First-principles data

compound & case & functional & remark & result \\
\hline
isolated Co⁰–Hg⁰ atom pair & different orbitals for different spins, lowest state found & scalar-relativistic r2SCAN & spin-contaminated, so the true ground state's may differ & number of spin-up minus spin-down electrons with the atoms 1 Å apart 1; number of spin-up minus spin-down electrons with the atoms 1.1 Å apart 1; number of spin-up minus spin-down electrons with the atoms 1.5 Å apart 1; number of spin-up minus spin-down electrons with the atoms 1.6 Å apart 1 \\
isolated Al⁰–Cd⁰ atom pair & different orbitals for different spins, lowest state found & scalar-relativistic r2SCAN & - & number of spin-up minus spin-down electrons with the atoms 1.8 Å apart 1; number of spin-up minus spin-down electrons with the atoms 2 Å apart 1; number of spin-up minus spin-down electrons with the atoms 2.2 Å apart 1; number of spin-up minus spin-down electrons with the atoms 2.4 Å apart 1; number of spin-up minus spin-down electrons with the atoms 2.6 Å apart 1 \\
isolated V⁰–Rb⁰ atom pair & different orbitals for different spins, lowest state found & scalar-relativistic MP2 & less sure, as one determinant describes the pair poorly; unlike r2SCAN's & number of spin-up minus spin-down electrons with the atoms 2 Å apart 4; number of spin-up minus spin-down electrons with the atoms 2.2 Å apart 4; number of spin-up minus spin-down electrons with the atoms 2.4 Å apart 4 \\
isolated Si⁰–Ti⁰ atom pair & different orbitals for different spins, lowest state found & scalar-relativistic Hartree-Fock & unlike r2SCAN's & number of spin-up minus spin-down electrons with the atoms 0.3 Å apart 4; number of spin-up minus spin-down electrons with the atoms 0.8 Å apart 6; number of spin-up minus spin-down electrons with the atoms 0.9 Å apart 6; number of spin-up minus spin-down electrons with the atoms 2 Å apart 0.00 \\
isolated Ca⁰–Ga⁰ atom pair & different orbitals for different spins, lowest state found & scalar-relativistic r2SCAN & - & number of spin-up minus spin-down electrons with the atoms 1.8 Å apart 3; number of spin-up minus spin-down electrons with the atoms 2 Å apart 3; number of spin-up minus spin-down electrons with the atoms 2.2 Å apart 3; number of spin-up minus spin-down electrons with the atoms 2.4 Å apart 3; number of spin-up minus spin-down electrons with the atoms 2.6 Å apart 3 \\
an isolated pair of neutral K and Lu atoms & lowest electronic state found, spin-unrestricted & scalar-relativistic PBE0 & unlike r2SCAN's & number of spin-up minus spin-down electrons with the atoms 0.4 Å apart 0.00; number of spin-up minus spin-down electrons with the atoms 1.1 Å apart 2; number of spin-up minus spin-down electrons with the atoms 1.2 Å apart 2; number of spin-up minus spin-down electrons with the atoms 1.3 Å apart 2; number of spin-up minus spin-down electrons with the atoms 1.4 Å apart 2 \\
isolated I⁰–Os⁰ atom pair & different orbitals for different spins, lowest state found & scalar-relativistic PBE0 & unlike r2SCAN's & number of spin-up minus spin-down electrons with the atoms 1.2 Å apart 1 \\
isolated Mo⁰–Tl⁰ atom pair & different orbitals for different spins, lowest state found & scalar-relativistic LDA & unlike r2SCAN's & number of spin-up minus spin-down electrons with the atoms 2 Å apart 3 \\